- monoclinic Mg₂Zn₃Al₂ [#12]: r2SCAN+D4 DOS near E_F (about ±0.2 eV) 0.286 states/eV per atom
- NiAs-type AlP, Na-for-Al substitution, 1 in every 24 substituted: AM05 (remark: doubtful) DOS near E_F (about ±0.4 eV) 0.272 states/eV per atom